Computed values

compound  space group  system  method  remark  result
gaseous Cd2Br4, the dimer of CdBr2  -  from the crystal with space group R-3m, 1 formula unit per primitive cell  rev-vdW-DF2  -  electric dipole moment 0.00 D; harmonic frequency of the softest vibrational mode 12 cm⁻¹
CuAu-I ordered In0.5Ga0.5As  -  pair made of Te on the As site and Be on the Ga site, In and Ga in alternate (001) planes (the real alloy is mostly random), charge 0, atom: Be with 3 As at 2.27 to 2.29 Å and 1 Te at 2.56 Å, part of the defect  r²SCAN ΔSCF  such values missed their lab check, which had only other elements; one k-point can split like atoms by about 0.3 eV  Be 1s BE shift referenced to the beryllium-on-gallium defect with charge -1 0.43 eV
thermal ALD of TaSi2 on Si-terminated TaSi2(10-12) from TaH3Cp2, then SiH3CH3  -  doses: 10 Pa for 2 s then 100 Pa for 10 s, with 5 s purges  a mean-field microkinetic model on rev-vdW-DF2 (worse than guessing on published processes)  this model missed its lab check; the model has no sink for the precursor's carbon, so any that stays limits growth; saturation is unsure, as dense layers rebuild the surface; no growth of TaSi2, with solid SiC favoured; that may be false, as this functional puts deposition too far uphill  net Si growth per cycle at 300 °C 0.00 atoms/nm²; net Ta growth per cycle at 300 °C 0.00 atoms/nm²; net Si growth per cycle at 400 °C 0.00 atoms/nm²; net Ta growth per cycle at 400 °C 0.00 atoms/nm²
HfZrO4  Pc  Si on Hf's site next to a vacancy of O, on the O site with 2 Hf + 1 Zr neighbours at a mean 2.11 Å, net spin 1 μB at charge +1 and 0 μB at charge 0, in a metastable form at charge +1  DD-r²SCAN  it has rearranged away from the named sites; one charge is never the lowest (negative U); such values missed their lab check  emission FWHM at 0 K for electron capture in charge state +1 0.56 eV
amorphous Ga-Zn oxide (Ga:Zn = 2:1)  -  O atom (neighbours Ga at 1.84 Å (which has 4 O), Zn at 1.92 Å (5 O), Zn at 2.02 Å (4 O), Zn at 2.18 Å (4 O)), defect-free, quenched sample 6  r²SCAN ΔSCF  not checked against measurements; a learned potential made the glass  O 1s core-level binding energy shift relative to the O average in the defect-free film -0.29 eV
bare monoclinic HfO2(001)  -  O atom (bonded to 2 H, and to 2 Hf of the surface; donating an H bond to O) of intact adsorbed H2O, coverage 0.95 per nm²  r²SCAN+rVV10  the surface is metastable, as it has a lower form; at best metastable, as a reacted form is lower  shortest O–H bond length 0.97 angstrom; longest O–H bond 1.01 angstrom; smallest r(O–Hf) to a substrate atom 2.30 angstrom; longest O–Hf(surf) bond length 2.50 angstrom; length of the hydrogen bond donated to oxygen, measured between H and the acceptor 1.68 angstrom; perpendicular height above the outermost heavy atom of the adsorbate-free substrate 0.7 angstrom
Si  -  pair made of Te at a substitutional site and Au at a substitutional site, charge +1, spin 1, about C3v symmetry, nucleus: Au with 3 Si at 2.40 Å and 1 Te at 2.74 Å, part of the defect and with the most spin  PBEsol on HSE06 geometries  the ground state is unsure  site spin magnetisation (Voronoi-cell integration) 0.297 electrons
the reaction AlH2(Me-amd)* → AlH(Me-amd)* + H* on Al-terminated NiAl(100)  -  Me-amd: N,N'-dimethylacetamidinate  r²SCAN+rVV10//rev-vdW-DF2  the same calculation in rev-vdW-DF2 missed its lab check  transition-state energy relative to the adsorbed reactant 0.68 eV; transition-state level on the energy profile, with the gas-phase reactant as zero -3.34 eV
amorphous In-Ga-Zn-O (In:Ga:Zn = 3:2:1)  -  O atom (bonded to 3 In at 2.06 to 2.14 Å), defect-free quenched configuration #5  DFT-r2SCAN  such values missed their lab check; a learned potential made the glass; the sign means little, as η is near 1  ¹⁷O quadrupole coupling constant (C_Q) -3.66 MHz; electric field gradient asymmetry parameter 0.98
*N2O → *N2 + *O on CO*-precovered Mo(110), 10.7 CO* nm⁻²  -  cell cross-section 1.12 nm^2  harmonic transition-state theory on optB88-vdW//rev-vdW-DF2  the same calculation in rev-vdW-DF2 missed its lab check on clean surfaces' barriers; an adsorbed state may be short-lived; the layer rearranges into a higher form than its reference, and a lower one may exist  decadic logarithm of the forward rate coefficient in s⁻¹ at 200 °C 12.2; decadic logarithm of the forward rate coefficient in s⁻¹ at 300 °C 12.4; decadic logarithm of the forward rate coefficient in s⁻¹ at 400 °C 12.5
Si(OH)2(CH3)(OSiH3) + NH2OH reaction yielding CH4 + Si(OH)2(ONH2)(OSiH3) in water  -  un-ionized molecules at 1 M in pure water, without explicit solvation  DLPNO-CCSD(T)/CBS//B3LYP-D4 plus ωB97M-V/SMD solvation  checked against only a few measurements  ΔG at 25 °C -88.0 kJ mol⁻¹
amorphous Ga-Zn-O with Ga:Zn = 5:1  -  Ga atom (neighbours O at 1.82, 1.83, 1.84 and 1.93 Å; nearest metal Ga at 3.05 Å; 2.35 Å from the defect) at an O vacancy (charge +2; the missing O was bonded to 2 Ga and 1 Zn; nearest metals Ga at 1.6 Å, Ga at 2.4 Å, Zn at 2.8 Å, Ga at 3.4 Å and Ga at 3.6 Å)  HSE06 ΔSCF on r²SCAN geometries  not checked against measurements; a learned potential made the glass; without the cell's charged background, about 0.2 eV higher per unit of positive charge  Ga 2p core-level binding energy shift relative to the Ga average in the defect-free film 0.27 eV
4H-SiC  -  pair made of a Si-site vacancy and Ga on the Si site, on a hexagonal Si lattice site and a quasi-cubic Si lattice site, respectively, total spin moment 3 μB in the -2 charge state and 2 μB in the -3 charge state  HISS  the spin is unsure; the pair isn't bound at some charges; such barriers missed their lab check, and real ones can be far lower  Marcus-theory energy barrier to electron capture, initial charge -2 0.05 eV
(001)-oriented anatase TiO2 after surface hydroxylation (4.7 × 10¹⁴ terminal OH groups/cm²)  -  adsorbed product of the step O-H* + MgCp2 → O-Mg(C5H5)* + CpH, adsorbed at an areal density of 0.78/nm²  r²SCAN on r²SCAN+rVV10 geometries  the real surface's full reconstruction is left out; the product may have lower forms  vacuum-level shift upon adsorption (vs. the adsorbate-free surface) 0.38 eV
(0001) face of beta-Si3N4 carrying 6.0 NH2 sites and 6.0 NH sites per nm²  -  band of the C-C stretch of CH bonded to two C and Ru (the lower in wavenumber of 2 such; one mode per cell) at the reacting site after the step N-H* + RuCp2 → N-Ru(C5H5)* + CpH, supercell cross-section 1.5 nm²  rev-vdW-DF2  such values missed their lab check in r2SCAN+rVV10; the product may have lower forms  harmonic wavenumber 1093 cm⁻¹
the gas-phase dissociative electron attachment e⁻ + WCl5(NEt2) → WCl4(NEt2)⁻ + Cl  -  -  r²SCAN-D4//ωB97X-D3(BJ)  not checked against measurements  Eth (thermochemical, 0 K) -0.11 eV